Simulation summary

Crystal, Space group, Theory, Result
MgYPd2, P4/mmm, PET-OMat-S (machine-learned potential), arithmetic mean of the Voigt and Reuss shear moduli 28.62 GPa; E_Hill 77.17 GPa; elastic stiffness constant C11 106.9 GPa; elastic stiffness constant C12 71.11 GPa; elastic stiffness constant C13 71.83 GPa; elastic stiffness constant C33 119.7 GPa
Ga2Ge2TeS, P2/m, rVV10, arithmetic mean of the Voigt and Reuss shear moduli 15.18 GPa; E_Hill 39.80 GPa; maximum zone-centre phonon frequency ω_max of the modelled cell 283.7 cm^-1; mixing enthalpy with respect to R-3m GaGeTe and R-3m GaGeS 0.908 meV atom⁻¹; ν_VRH 0.311
NbSb4, C2/c, PET-OMat-S (machine-learned potential), arithmetic mean of the Voigt and Reuss shear moduli 22.04 GPa; E_Hill 58.11 GPa; ν_VRH 0.318; polycrystalline longitudinal sound velocity 3.503 km/s; S-wave velocity of the polycrystalline material 1.809 km/s; Debye characteristic temperature from elastic data 197.2 K
YGaSi2O7, C2, PET-OMAD-S (machine-learned potential), arithmetic mean of the Voigt and Reuss shear moduli 62.14 GPa; E_Hill 163.7 GPa; maximum zone-centre phonon frequency ω_max of the modelled cell 989.1 cm^-1; mixing enthalpy with respect to C2/m Y2Si2O7 and C2/m Ga2Si2O7 9.487 meV atom⁻¹; ν_VRH 0.317; polycrystalline longitudinal sound velocity 7.317 km/s